Calculated properties

According to r2SCAN+rVV10, the Pd₄PtIn₂Al (1 0 0) surface [Pbam] has a surface energy per unit area of 1.6 J/m^2.
According to r2SCAN+U, the ordered Ba₀.₅Sr₂.₅FeGaO₆ (1 1 3) surface [Amm2] has a surface energy per unit area of 0.9 J/m^2.
At the r2SCAN+rVV10 level, the CuSc₂AsS₂ (011̄5) surface [R3m] shows a surface energy per unit area of 0.8 J/m^2.
According to r2SCAN meta-GGA, the Tl₃BiSe₃ (101̄1) surface [R3m] has a surface energy per unit area of 0.1 J/m^2.
At the DFT (PBEsol) level, the Cu₃Ta₂O₈ (0 0 1) surface [P1̄] shows a surface energy per unit area of 0.7 J/m^2.
At the r2SCAN meta-GGA level, the Sc₂Hf₃Ge₄ (0 1 0) surface [Pnma] shows a surface energy per unit area of 1.4 J/m^2.
At the r2SCAN+rVV10 level, the Ho₃Er₃Ta₄B₂₀ (101̄5) surface [P6/mmm] shows a surface energy per unit area of 3.3 J/m^2.
At the r2SCAN meta-GGA level, the (110) surface of NaAlO2 [Pna21] shows a surface energy per unit area of 1.4 J/m^2.
According to r2SCAN meta-GGA, the Ta₄BeB₇ (112̄3) surface [P6₃/mmc] has a surface energy per unit area of 2.7 J/m^2.
According to r2SCAN meta-GGA, the (101) surface of AuAl15Ti8O40 [Pm] has a surface energy per unit area of 0.8 J/m^2.
At the r2SCAN meta-GGA level, the (100) surface of LiLa2TaO6 [P21/c] shows a surface energy per unit area of 1.0 J/m^2.
According to r2SCAN meta-GGA, the Y₂ON (0001) surface [R3̄m] has a surface energy per unit area of 1.4 J/m^2.
At the r2SCAN meta-GGA level, the Sc₂NiAs (0 0 1) surface [Amm2] (spin polarization neglected) shows a surface energy per unit area of 1.2 J/m^2.
According to r2SCAN+rVV10, the ordered Cd₀.₂₅Zn₀.₇₅O (1 1 0) surface [Pmn2₁] has a surface energy per unit area of 1.3 J/m^2.
According to r2SCAN meta-GGA, the (110) surface of AgAsO3 [F-43m] has a surface energy per unit area of 0.8 J/m^2.
According to r2SCAN meta-GGA, the (20-21) surface of Ir2SnSb [P-6m2] has a surface energy per unit area of 1.4 J/m^2.
According to r2SCAN meta-GGA, the Sr₄WO₇ (1 0 0) surface [P2₁] has a surface energy per unit area of 0.9 J/m^2.
At the r2SCAN meta-GGA level, the Os₃B₄ (101̄2) surface [P6₃/mmc] shows a surface energy per unit area of 3.2 J/m^2.
According to r2SCAN meta-GGA, the (1 0 0) surface plane of Hf₃N₄ (hafnium(IV) nitride) [Fd3̄m] has a surface energy per unit area of 1.4 J/m^2.
At the r2SCAN meta-GGA level, the Be₈Ge₈BiP₁₅ (0 0 1) surface [P1] shows a surface energy per unit area of 0.9 J/m^2.
At the r2SCAN meta-GGA level, the Mg₅Ag₉ (1 1 0) surface [Pmma] shows a surface energy per unit area of 1.0 J/m^2.
According to r2SCAN meta-GGA, the MgIr₂Al (1 1 0) surface [P4/mmm] has a surface energy per unit area of 2.3 J/m^2.
At the r2SCAN meta-GGA level, the (10-11) surface of CuNbO3 [R3c] (remark: may be polar) shows a surface energy per unit area of 1.1 J/m^2.
At the r2SCAN meta-GGA level, the (21-31) surface of ThCo5 [P6/mmm] shows a surface energy per unit area of 1.9 J/m^2.